Simulation summary

crystal; symmetry; case; functional; remark; result
O on N's site in a stack of monoclinic HfO2(001) between TaN(001) electrodes; -; 4.3 Å inside the electrode from interface 1, at a site bonded to 6 Ta, 7.5×10¹³ per cm²; DFT (PBEsol); one site in one model; Bader effective charge of the O atom (negative = electrons gained) -1.35 e
reaction Ru(C6H6)(tmm)(g) + 2 (CH3)3CNH2(g) → Ru(s) + 8 C2H4(g) + 2 HCN(g); -; tmm: trimethylenemethane; r2SCAN+rVV10//rev-vdW-DF2; this method missed its lab check, putting depositions too far uphill; "ΔEel for the reaction 8.62 eV; free energy of reaction, ΔGr, at 200 °C and a partial pressure of 1 bar for each gas 2.28 eV; free energy of reaction, ΔGr, at 300 °C and a partial pressure of 1 bar for each gas 1.11 eV; free energy of reaction, ΔGr, at 400 °C and a partial pressure of 1 bar for each gas -0.04 eV"
Mo; Im-3m; Sc on Mo's site at the top of the slip by 1/2[1-11] on (110); r2SCAN meta-GGA; -; "Q_Bader(Sc), site nearest the fault plane 1.37 e; d_min(Sc–X) at the site nearest the fault plane, X = any neighboring atom 2.789 Å; scandium Bader net charge away from the fault (bulk-like site) 1.36 e; dNN(Sc) far from the fault 2.78 Å; relaxation volume at a bulk-like site far from the fault plane 3.0 Å^3"
O vacancy near the interface of HfO2/SiO2 on Si(110); -; 2.5 Å into the amorphous SiO2 from interface 1, the upper (110) face of Si against SiO2, at a site bonded to 2 Si; HSE06 hybrid DFT; "one site in one model; not converged with the cell's size; this method missed its lab check"; defect effective U parameter centered on charge state +1 -3.31 eV
SiI3OCH(CH2N(CH3)2)(CH3)* → SiI3* + dmap* on the Ni/Si-terminated NiSi(111) surface; -; dmap: 1-dimethylamino-2-propoxide; rev-vdW-DF2; "this method missed its lab check; a lower path, on which other bonds change too, may exist; it probably has a faster way to split; only an estimate, as no saddle converged"; "forward activation barrier from the adsorbed reactant 1.08 eV; Ea,app (from the gas-phase reactant) -0.72 eV"
amorphous indium zinc oxide with an atomic In:Zn ratio of 1:5; -; "O atom (bonded to 1 In and 3 Zn; 3.35 Å from the defect) at an O vacancy (charge +2; the missing O was bonded to 4 Zn; nearest metals Zn at 1.9 Å, Zn at 2.3 Å, Zn at 2.3 Å, Zn at 2.6 Å and Zn at 3.1 Å)"; HSE06 on r2SCAN geometries; "such values missed their lab check; a learned potential made the glass"; electric quadrupole coupling constant C_Q of the O-17 nucleus 2.26 MHz
SiO2(101) (α-cristobalite, 4.9 single silanols/nm²); -; band of the O-H stretch of weakly hydrogen-bonded OH bonded to Si (one mode per cell) at the reacting site after the step O-H* + SiMe2(NMe2)2 → O-SiMe2(NMe2)* + HNMe2, 1.6 nm² cell; r2SCAN+rVV10; "such values missed their lab check in r2SCAN+rVV10; the product may have lower forms; rough for a hydrogen-bonded group"; Morse-estimated fundamental ν01 3505 cm^-1
Rh(111) with an adatom; -; reaction Rh* + 2 HCl(g) + 3 CO(g) → RhCl2(CO)3(g) + H2(g) at the added Rh atom (originally bonded to 3 Rh), 1.55 nm² cell; RPBE//r2SCAN+rVV10; "not checked against measurements; its electronic state is in doubt; r2SCAN+rVV10's magnetism here may be an artefact"; overall ΔE per removed atom -2.17 eV
(023) twinning boundary of C54 TiSi2; -; with a the shortest axis and c the longest; r2SCAN meta-GGA; -; "shortest silicon-silicon distance 2.31 Å; min. Si-Ti interatomic distance, d_min 2.44 Å; shortest titanium-titanium distance 3.00 Å"
amorphous HfO2 with 6.7×10¹⁴ OH/cm²; -; "reaction O-H* + Hf(MeCp)2Me(OMe) → O-Hf(MeCp)2Me* + MeOH (Hf(MeCp)2Me(OMe) = methoxo(methyl)bis(methylcyclopentadienyl)hafnium) at a full inhibitor layer of acetylacetone (enol) (bound by Hacac + OH* → C5H7O2* + H2O; 3.3 per nm²), 1.19 nm² cell"; r2SCAN+rVV10; "not checked against measurements; a higher saddle may lie on the way; a lower path may exist; a spectator ligand has slipped on or left its metal; a surface atom is drawn up, over an unknown barrier; an unconfirmed saddle; one patch of a glass that a learned potential made"; "ΔE‡ relative to the separated reactants 2.55 eV; Ea from the adsorbed state 3.30 eV; transition-state destabilization by the inhibitor (positive if raised), inhibited minus uninhibited surface at their respective best sites 3.26 eV"
a-InGaZnO (In:Ga:Zn = 1:2:1); -; "In atom (with a share of the trapped electrons; neighbours O at 2.15, 2.17 and 2.18 Å; H at 2.43 Å; nearest metal Ga at 2.68 Å; 1.63 Å from the defect) at an O vacancy holding one H (charge -1; as H on metal; the missing O was bonded to 1 In and 2 Ga; nearest metals In at 1.6 Å, Ga at 1.7 Å, Ga at 2.0 Å, Zn at 3.4 Å and In at 3.8 Å)"; LAK ΔSCF on r2SCAN geometries; "not checked against measurements; a learned potential made the glass; metals trap two of the electrons, and in HSE06 such forms are almost never as stable as charge +1; without the cell's charged background, about 0.2 eV higher per unit of positive charge"; In 3d core-level shift (CLS) from the mean In binding energy in the pristine film -0.43 eV
ruthenia; P42/mnm; V_Ru–H complex; r2SCAN+rVV10 on rescaled r2SCAN geometries; "not checked against measurements; run without spin, though r2SCAN would give the crystal moments; it has a very soft mode at the vacancy, so its vibrations are rough"; "log₁₀(N_vac/N_host) for a trapped H fraction of 0.5 at T = 100 °C -19.7; log₁₀(N_vac/N_host) for a trapped H fraction of 0.5 at T = 400 °C -11.3; log₁₀(N_vac/N_host) for a trapped H fraction of 0.5 at T = 800 °C -7.5"
the gas-phase reaction ZnEtCl → ZnEt + Cl; -; -; CCSD(T)//PBE0-D3(BJ); -; bond dissociation enthalpy at 298 K 456.5 kJ/mol
single N-for-O substitution in a low-density model of amorphous InGaZnO4 at 5.53 g/cm³; -; at an O site originally bonded to In at 2.13 Å, In at 2.16 Å, In at 2.22 Å, In at 2.34 Å, Fermi level at the conduction band minimum, against ½N2 and ½O2; DD-PBE0; "a learned potential made the glass; not checked against measurements, and a related check on crystals missed; a single hole may be bound too weakly; one site in one model"; defect formation energy, q = 0 4.76 eV
wz-CoO(0001) with 5.7 bridging OH nm⁻², as a model of the native oxide on cobalt; -; "reaction AcOH → OAc* + H* (by O-H scission; AcOH = acetic acid), 1.40 nm² cell"; optB88-vdW//r2SCAN+rVV10; "not checked against measurements; this method nearly closes the oxide's gap"; ΔE_rxn (separated reactants → adsorbed products, surface annealed) -1.71 eV
the gas-phase abstraction Ru(PhEt)(chd) + CH3 → Ru(cyclo[C(CHCH3)CHCHCHCHCH])(chd) + CH4; -; PhEt: ethylbenzene, chd: 1,3-cyclohexadiene; PW6B95-D3(BJ)//ωB97X-D3(BJ); the same calculation in ωB97M-V missed its lab check on transition metals' reaction enthalpies; ΔH of reaction at 298 K -74.5 kJ/mol